First-principles data

Task: estimate the DFT (PBEsol) result for antimony incorporated on the sulfur sublattice (site 1 of 3) in 6H-zinc sulfide (1 in 24) (remark: doubtful: the moment doesn't fit the electron count, so bands are partly filled on this k-mesh).
Answer: total spin magnetic moment of the cell 0.556 μ_B and maximum site-projected spin moment 0.135 μ_B